{"compound": "KTl₄Se₂I", "space_group": "I4/mcm", "method": "r2SCAN+rVV10", "hole mass in the heaviest direction [mₑ]": 0.53, "holes' distance to the next band at their edge [eV]": 0.97, "electrons' least distance to the next band, among the states near their edge [eV]": 0.53, "holes' least distance to the next band, among the states near their edge [eV]": 0.85}